DFT results

Q: What does r2SCAN on r2SCAN+rVV10 geometries give for a surface Rh atom (bonded to 9 Rh, and to Cl of the adsorbate; 0.1 Å above the adsorbate-free surface's top heavy atom; one of 3 alike) beside intact adsorbed BCl3 on clean Rh(111) surface (coverage 1.01 per nm²) (remark: at best metastable, as a reacted form is lower)?
A: The ground-state Bader charge of Rh is 0.06 e and the net Bader charge of the core-ionized rhodium atom, core-hole charge included is -0.06 e.